DD-PBE0 on HSE06 geometries run on w-aluminum nitride, point defect C(N), Q = +1, S = 1, ~C1 (remark: such values missed their lab check; not corrected for spin contamination; values under 150 MHz may be the supercell's) finished: zero-field splitting D (spin-spin part only) = 15471 MHz, size of the zero-field splitting E (spin-spin part only) = 76 MHz
PBEsol on HSE06 geometries run on diamond cubic Si (space group Fd-3m), Sn on Si's site next to a vacancy of Si, charge 0, spin 1, about D3d symmetry (remark: such values missed their lab check; the ground state is unsure; not corrected for spin contamination; values under 150 MHz may be the supercell's) finished: zero-field splitting D (spin-spin part only) = 135 MHz, size of the zero-field splitting E (spin-spin part only) = 0.00 MHz
DD-PBE0 on HSE06 geometries run on MgO (magnesium oxide) (space group Fm3̄m), point defect C(O), charge +2, spin 1, about C2v symmetry (remark: such values missed their lab check; this charge is never the stable one; not corrected for spin contamination; values under 150 MHz may be the supercell's) finished: zero-field splitting D (spin-spin part only) = 22902 MHz, size of the zero-field splitting E (spin-spin part only) = 64 MHz
HSE06 run on 3C-SiC (space group F-43m), N on C's site next to a vacancy of Si, 3C polytype, charge 0, spin 3/2, about C3v symmetry (remark: such values missed their lab check; a state with opposed spins is lower; not HSE06's ground state; not corrected for spin contamination) finished: zero-field splitting D (spin-spin part only) = 1363 MHz, size of the zero-field splitting E (spin-spin part only) = 0.00 MHz
HSE06 run on α-quartz SiO2 (space group P3221), Mg on Si's site next to N on O's site, charge -1, spin 1, about C1 symmetry (remark: such values missed their lab check; not corrected for spin contamination; values under 150 MHz may be the supercell's) finished: zero-field splitting D (spin-spin part only) = 49586 MHz, size of the zero-field splitting E (spin-spin part only) = 36 MHz
r²SCAN on HSE06 geometries run on C (carbon) (space group Fd3̄m), V(C)-V(C), Q = 0, S = 1, ~C2 (remark: such values missed their lab check; the ground state is unsure; may be spin-contaminated; not corrected for spin contamination) finished: zero-field splitting D (spin-spin part only) = 4368 MHz, size of the zero-field splitting E (spin-spin part only) = 497 MHz
HSE06 run on beta-Si3N4 (space group P63/m), Y on Si's site, charge +1, spin 1, about Cs symmetry (remark: such values missed their lab check; not corrected for spin contamination) finished: zero-field splitting D (spin-spin part only) = 37589 MHz, size of the zero-field splitting E (spin-spin part only) = 253 MHz
HSE06 run on cubic indium oxide, point defect N(O), Q = +3, S = 1, ~C1 (remark: such values missed their lab check; not corrected for spin contamination) finished: zero-field splitting D (spin-spin part only) = 35413 MHz, size of the zero-field splitting E (spin-spin part only) = 285 MHz